Calculated properties

Calculations on Ta4Nb3Au2 (space group C2/m) with r2SCAN yield an elastic constant C44 of 76.2 GPa, an elastic constant C55 of 75.6 GPa, an elastic constant C66 of 76.6 GPa, an elastic constant C15 of -18.9 GPa, an elastic constant C25 of 1.9 GPa and an elastic constant C35 of 12.7 GPa.
Calculations on In1 Ir1 Mg1 Ti1 (space group P4mm, #99) with r2SCAN yield a net magnetization of 0.00 μB per atom.
Calculations on Cr3 Na3 Se8 U1 (space group R-3m, #166) with r2SCAN yield a d_NN(Cr–Se) of 2.59 Å, a d_NN(U–Se) of 2.80 Å and a d_NN(Na–Se) of 3.00 Å.
With r2SCAN+rVV10, we obtain for K2 Mo1 O1 S3 (space group Pnma, #62) a magnitude of the O quadrupole coupling constant of 0.053 MHz and a frequency of the uppermost O NQR line of 0.016 MHz.
Calculations on Cl5 Cs1 K2 Pu1 (space group Immm, #71) with r2SCAN+rVV10 yield a magnitude of the Pu spin magnetic moment with spin-orbit coupling of 5.10 Bohr magnetons and a total spin moment M_spin with spin–orbit coupling (SOC) of 5.85 μB per formula unit.
With r2SCAN, we obtain for Ag7 Au2 (space group P-31m, #162) a real permittivity ε′ at 633 nm of -17 and an imaginary part of the relative permittivity at 633 nm of 1.8.
With HSE06, we obtain for Cs4 Cu3 F10 (space group C2, #5) a calculated band gap E_g of 4.45 eV.
With r2SCAN+U, we obtain for NaCeSn2Br8 (space group P2/m) a net magnetization of 0.08 μB per atom.